First-principles data

Within SevenNet-l3i5 (machine-learned potential), a (111) slab of Cu3Au-type Ag<sub>3</sub>Au (slab thickness = 9.4 Å) is found to have a surface energy γ of 0.71 J/m^2. Within DFT-PBE, the (0001) surface of rhombohedral Sb [R-3m] (7.4 Å film) is found to have a surface energy γ of 0.16 J/m^2. Within DFT (r2SCAN), a (11-20) slab of Ca<sub>2</sub>SeTe [No. 160] (slab thickness = 4.7 Å) is found to have a surface energy γ of 0.40 J/m^2. Within optB88-vdW, a (001) slab of W<sub>2</sub>Mo [No. 139] (slab thickness = 14.2 Å) is found to have a surface energy γ of 4.12 J/m^2. The (110) surface of Ba2YNbO6 [Fm-3m] (12.0 Å film) was studied in DFT (r2SCAN), where its surface energy γ equals 1.40 J/m^2. Within MACE-MPA-0 (machine-learned potential), the (001) surface of C49 TiSi2 [Cmcm] (10.7 Å film) is found to have a surface energy γ of 1.90 J/m^2. Within DFT-PBE, a (110) slab of InLiO [No. 123] (slab thickness = 8.6 Å) is found to have a surface energy γ of 0.38 J/m^2. Within DFT-PBE, a (001) slab of PdBiSb [No. 2] (slab thickness = 12.6 Å) is found to have a surface energy γ of 0.32 J/m^2. Within DFT-PBE, a (11-20) slab of Si<sub>2</sub>CGe [No. 156] (slab thickness = 10.4 Å) is found to have a surface energy γ of 0.07 J/m^2. A (110) slab of rock-salt tin(II) selenide (slab thickness = 10.5 Å) was studied in WC (remark: doubtful: it includes the strain energy of another functional's geometry), where its surface energy γ equals 0.49 J/m^2. Experimentally, ZrO2 (monoclinic, P21/c) has a mean surface energy of 3.4 J/m² (surface enthalpy, anhydrous surface, averaged over facets, calorimetry on nanoparticles). A (100) slab of zirconium oxide (ZrO<sub>2</sub>) [No. 29] (slab thickness = 5.3 Å) was studied in SevenNet-0+D3(BJ) (machine-learned potential) (remark: doubtful: the cells may differ in a second way, such as a distortion that only some of them made, so their differences needn't come from the stated change), where its surface energy γ equals 1.31 J/m^2. Within PET-OMat-S (machine-learned potential), a (001) slab of NiSeS [No. 14] (slab thickness = 11.4 Å) is found to have a surface energy γ of 0.21 J/m^2. Within WC, the (100) surface of Pt2GeSi [Pmma] (5.0 Å film) (remark: doubtful: it includes the strain energy of another functional's geometry) is found to have a surface energy γ of 0.95 J/m^2. When GaAs (zinc-blende, F-43m) is measured, the surface energy is 0.86 J/m² ((110) face). A (11-20) slab of wurtzite gallium(III) arsenide [No. 186] (slab thickness = 8.0 Å) was studied in DFT (LDA) (remark: doubtful: it includes the strain energy of another functional's geometry), where its surface energy γ equals 0.70 J/m^2. A (11-20) slab of nickel monoaluminide (NiAl) [No. 166] (slab thickness = 4.1 Å) was studied in MACE-MPA-0 (machine-learned potential), where its surface energy γ equals 1.63 J/m^2. A (11-20) slab of delta-tungsten mononitride (slab thickness = 5.7 Å) was studied in DFT (r2SCAN) (remark: doubtful: it includes the strain energy of another functional's geometry), where its surface energy γ equals 1.88 J/m^2. Within DFT (r2SCAN), the (100) surface of Ga5PAs2Sb2 [Imm2] (6.3 Å film) (remark: doubtful: it includes the strain energy of another functional's geometry) is found to have a surface energy γ of 0.67 J/m^2. Within DFT-PBE, a (110) slab of CoCu<sub>3</sub> [No. 225] (slab thickness = 8.1 Å) is found to have a surface energy γ of 1.48 J/m^2. Within MACE-MPA-0 (machine-learned potential), a (11-20) slab of TiW<sub>2</sub> [No. 164] (slab thickness = 8.9 Å) is found to have a surface energy γ of 2.77 J/m^2. Within DFT-PBEsol, a (001) slab of yttrium monophosphide (YP) [No. 225] (slab thickness = 11.2 Å) is found to have a surface energy γ of 0.85 J/m^2. A (001) slab of iron tetraboride (FeB<sub>4</sub>) [No. 58] (slab thickness = 6.0 Å) was studied in DFT (LDA) (remark: doubtful: it includes the strain energy of another functional's geometry), where its surface energy γ equals 2.79 J/m^2. Within DFT-PBEsol, a (11-20) slab of magnesium tin nitride (MgSnN<sub>2</sub>) [No. 160] (slab thickness = 5.1 Å) is found to have a surface energy γ of 1.50 J/m^2. Within DFT-PBEsol, a (110) slab of CoNiAl<sub>2</sub> [No. 25] (slab thickness = 8.7 Å) (remark: doubtful: it includes the strain energy of another functional's geometry) is found to have a surface energy γ of 1.56 J/m^2. Within DFT (r2SCAN), a (001) slab of anti-PbCl2-type caesium selenide (slab thickness = 10.7 Å) is found to have a surface energy γ of 0.19 J/m^2.